Computed values

1. ZrTaTi2Si4 (Pmmm), at 4 GPa: DFT (PBEsol) lattice constant a 3.613 Å, lattice constant b 4.373 Å, lattice constant c 7.551 Å, density 6.686 g/cm³, mean distance to the nearest neighbour 2.597 Å, shortest distance from Si to its first shell of neighbours 2.580 Å
2. nitinol (P-6m2), at 7.5 GPa: DFT (PBEsol) lattice constant a 2.679 Å, lattice constant c 4.022 Å, density 7.079 g/cm³, mean distance to the nearest neighbour 2.537 Å, shortest distance from Ni to another atom 2.537 Å; vs experiment: TiNi (high-temperature phase, Pm-3m) at ambient pressure: density = 6.45 g/cm³ (Nitinol, near-equiatomic)